Calculated properties

We ran HISS on a Ga dangling bond (backed by two As and one O) near the interface of Al2O3 on Ga-terminated GaAs(001) (0.8 Å into the GaAs from interface 1, the upper cation-terminated (001) face of GaAs against Al2O3, total charge 0, reaction: among the atoms of Ga-H + H′2, a step that breaks Al-H and H-H and forms Ga-H and H-H) (remark: one path at one site in one model; a more direct path may be much lower; a doubtful saddle; no saddle lies above both ends; not checked against measurements) and found that its energy of the transition state with respect to a lone neutral passivated site and a free H₂ molecule is 1.67 eV.